Computed values

HSE06@PBE gives W2MoO9 in Cmmm (at 10 GPa) a calculated band gap of 1.9 eV.
PBEsol predicts that Sn2GeSi3N8 in Pm, monoclinic has a lattice constant a of 8.031 Å, a lattice constant b of 3.087 Å, a lattice constant c of 8.106 Å, a density of 4.762 g/cm³, a mean distance to the nearest neighbour of 1.790 Å and a β of the conventional cell of 118.5 °.
PBE predicts that Si4GeC3 in P-43m, cubic (-1% uniaxial strain along [111]) has a lattice constant a of 4.675 Å, a density of 3.592 g/cm³, a mean distance to the nearest neighbour of 1.995 Å, a shortest distance from Ge to its first shell of neighbours of 2.209 Å, a longest distance from Ge to its first shell of neighbours of 2.213 Å and a mean transverse strain of 0.177 %.
PW91 predicts that a 2D sheet of GeBi2S2Te2 has a calculated smallest direct gap of 1.129 eV.
PBEsol predicts that WMo2TiSe8 in P-6m2 has a density of states within about 0.4 eV of the Fermi level of 0.194 states/eV per atom.
WC predicts that Fe9PtNi2 in P4/mmm, tetragonal (remark: doubtful: it includes the strain energy of another functional's geometry) has a formation energy of 0.0 eV/atom.
PBEsol gives Zr2NO in R-3m, rhombohedral (at 5 GPa) a volume of 12 Å³/atom.
LDA predicts that Cd2ZnS2Se in I-4m2, tetragonal (+0.5% biaxial strain in the (001) plane) has a volume of 23 Å³/atom.